- tantalum-doped rutile GeO₂ (P42/mnm), 2.08% Ge-site substitution, 7.5×10²⁰ cm⁻³, periodically repeated neutral dopants, lattice constants fixed at the undoped r2SCAN values, no SOC: r2SCAN (remark: not checked against measurements; dopant states pin the Fermi level, so the carrier count is an estimate) mean energy of the second-lowest minority-spin Ta d level in the conduction band (above the valence band edge) 5.26 eV, bottom of the second-lowest minority-spin Ta d level in the conduction band (above the valence band edge) 5.21 eV, top of the second-lowest minority-spin Ta d level in the conduction band (above the valence band edge) 5.33 eV, filling of the second-lowest minority-spin Ta d level in the conduction band 0.0 %, share on Ta of the second-lowest minority-spin Ta d level in the conduction band 70 %